DFT results

joséite-B (Bi$_{4}$Te$_{2}$S) by r2SCAN+D3(BJ) → energy of formation -0.25 eV/atom
trigonal Ni$_{4}$Co$_{3}$Pt$_{3}$ [P3m1] by DFT (LDA) (remark: doubtful: it includes the strain energy of another functional's geometry) → energy of formation 0.09 eV/atom
monoclinic InAgTeSe [Pc], P1 order with 50% unlike pairs by MACE-MPA-0 (machine-learned potential) → energy of formation -0.37 eV/atom
rhombohedral Co$_{4}$Ir$_{3}$ [R3m] by DFT (r2SCAN) (remark: doubtful: it includes the strain energy of another functional's geometry) → energy of formation 0.07 eV/atom
cubic Ba$_{3}$SiO [Pm-3m] by DFT (LDA) → energy of formation -1.48 eV/atom
orthorhombic PtTiO$_{4}$ [Imm2] by DFT (PBEsol) → energy of formation -1.84 eV/atom
In2CoSn [F-43m] by DFT (r2SCAN) (remark: doubtful: a missing or small moment may come from starting with too little spin, or none) → energy of formation 0.60 eV/atom
tetragonal U$_{2}$NBiS$_{2}$ [P-4m2] by DFT (PBEsol) → energy of formation -0.57 eV/atom